{"compound": "wurtzite MgSe", "space_group": "P63mc", "system": "(10-10)-plane biaxial strain: -4.5%", "method": "BLYP", "lowest zone-centre optic mode frequency (negative when imaginary) [1/cm]": 52.63}
{"compound": "BaSi2", "space_group": "P4332", "system": "uniaxial strain ∥ [001]: +0.5%", "method": "r2SCAN meta-GGA", "lowest zone-centre optic mode frequency (negative when imaginary) [1/cm]": 57.83}
{"compound": "Au2SiS3", "space_group": "Cc", "method": "r2SCAN meta-GGA", "lowest zone-centre optic mode frequency (negative when imaginary) [1/cm]": 27.68, "average high-frequency dielectric constant": 7.153, "directionally averaged long-wavelength refractive index": 2.675}
{"compound": "ZnHgPb2Te4", "space_group": "Pmm2", "method": "GGA-PBEsol", "lowest zone-centre optic mode frequency (negative when imaginary) [1/cm]": 11.35}
{"compound": "AlN", "space_group": "F-43m", "system": "-1.5% uniaxial strain along [111]", "method": "r2SCAN meta-GGA", "lowest zone-centre optic mode frequency (negative when imaginary) [1/cm]": 674.0, "direction-averaged lattice contribution to the thermal conductivity at 300 K [W/mK]": 327.3, "κ_L (⊥ c, 300 K) [W/mK]": 321.8, "lattice thermal conductivity parallel to c (300 K) [W/mK]": 338.2, "mean phonon thermal conductivity κ_ph at 300 K, excluding phonon-isotope scattering [W/mK]": 327.9, "lab value": "unstrained AlN (P63mc): thermal conductivity = 170 W/(m K) (packaging ceramic), thermal conductivity = 285 W/(m K) (300 K), thermal conductivity = 250 W/(m K) (ceramic)"}
{"compound": "SrLaCu", "space_group": "Cmcm", "method": "r2SCAN meta-GGA", "lowest zone-centre optic mode frequency (negative when imaginary) [1/cm]": 35.74}
{"compound": "Al3RuY3Si2", "space_group": "P-62m", "method": "SG4", "lowest zone-centre optic mode frequency (negative when imaginary) [1/cm]": 132.1}
{"compound": "Cl3F", "space_group": "Cmc21", "system": "pressure: 6 GPa", "method": "r2SCAN+D3(BJ)", "lowest zone-centre optic mode frequency (negative when imaginary) [1/cm]": -33.66}
{"compound": "BaLi2GeO4", "space_group": "I-42m", "method": "SevenNet-l3i5 (machine-learned potential)", "lowest zone-centre optic mode frequency (negative when imaginary) [1/cm]": 126.5}
{"compound": "PtSnO4", "space_group": "Cmmm", "method": "MACE-MPA-0 (machine-learned potential)", "lowest zone-centre optic mode frequency (negative when imaginary) [1/cm]": 46.92}
{"compound": "PbGe13", "space_group": "I-4m2", "method": "GGA-PBEsol", "lowest zone-centre optic mode frequency (negative when imaginary) [1/cm]": 29.22, "direction-averaged lattice contribution to the thermal conductivity at 300 K [W/mK]": 12.02, "κ_L (⊥ c, 300 K) [W/mK]": 15.18, "mean phonon thermal conductivity κ_ph at 300 K, excluding phonon-isotope scattering [W/mK]": 12.83}
{"compound": "Ni2TiHfGe4", "space_group": "P4mm", "system": "pressure: 10 GPa", "method": "r2SCAN meta-GGA", "lowest zone-centre optic mode frequency (negative when imaginary) [1/cm]": 106.8}
{"compound": "Au5Cr", "space_group": "P4/mmm", "method": "GGA-PBEsol", "remark": "not the ground state", "lowest zone-centre optic mode frequency (negative when imaginary) [1/cm]": 47.42}
{"compound": "PtZrS3Te", "space_group": "P3m1", "method": "r2SCAN+rVV10", "lowest zone-centre optic mode frequency (negative when imaginary) [1/cm]": 23.37}
{"compound": "Ga3AuSr", "space_group": "I4mm", "method": "HSE06 hybrid DFT", "lowest zone-centre optic mode frequency (negative when imaginary) [1/cm]": 68.32}
{"compound": "CuSc3N2S2", "space_group": "P-4m2", "method": "r2SCAN meta-GGA", "remark": "doubtful", "lowest zone-centre optic mode frequency (negative when imaginary) [1/cm]": 64.08}
{"compound": "ZnCd5SSe5", "space_group": "R3", "system": "+1% equibiaxial strain in (0001), other strain components zero", "method": "HSE12s", "lowest zone-centre optic mode frequency (negative when imaginary) [1/cm]": 42.09}
{"compound": "Mo", "space_group": "P6/mmm", "method": "GAM", "lowest zone-centre optic mode frequency (negative when imaginary) [1/cm]": -241.4}
{"compound": "La2Y2O4TeSe", "space_group": "Amm2", "system": "+1% biaxial strain in the (001) plane", "method": "r2SCAN meta-GGA", "lowest zone-centre optic mode frequency (negative when imaginary) [1/cm]": 52.04, "average high-frequency dielectric constant": 5.908, "directionally averaged long-wavelength refractive index": 2.431}
{"compound": "spinel Ni2GeO4", "system": "(001)-plane biaxial strain: +2%", "method": "rigid-ion Morse (force field)", "lowest zone-centre optic mode frequency (negative when imaginary) [1/cm]": 133.7}
{"compound": "Rh2Mo", "space_group": "P63/mmc", "method": "SevenNet-0 (machine-learned potential)", "lowest zone-centre optic mode frequency (negative when imaginary) [1/cm]": -38.49}
{"compound": "Ti2BN", "space_group": "Cmcm", "method": "r2SCAN meta-GGA", "lowest zone-centre optic mode frequency (negative when imaginary) [1/cm]": 181.2}
{"compound": "spinel In2CdO4", "space_group": "Fd-3m", "system": "(111)-plane biaxial strain: +2.4%", "method": "GGA-PBEsol", "lowest zone-centre optic mode frequency (negative when imaginary) [1/cm]": 81.12}
{"compound": "TiIr2Ga", "space_group": "I4/mmm", "method": "GGA-PBEsol", "lowest zone-centre optic mode frequency (negative when imaginary) [1/cm]": 117.8, "phonon contribution to the basal-plane electrical resistivity at 300 K [uOhm cm]": 49.02, "phonon contribution to the c-axis resistivity at 300 K [uOhm cm]": 5.708, "λ_e-ph": 0.280, "mean free path l_e of conduction electrons at 300 K [nm]": 12.76}